Calculations on W2SnTe2S2Se2 (P1) with MACE-MPA-0 (machine-learned potential) (remark: doubtful: it includes the strain energy of another functional's geometry) yield an energy of mixing from W2SnS4Se2 and W2SnTe4Se2 in the Cm structure of 13.67 meV/atom.
Calculations on W4Sn2Te7SSe4 (P1) with MACE-MPA-0 (machine-learned potential) (remark: doubtful: it includes the strain energy of another functional's geometry) yield an energy of mixing from W2SnS4Se2 and W2SnTe4Se2 in the Cm structure of 20.01 meV/atom.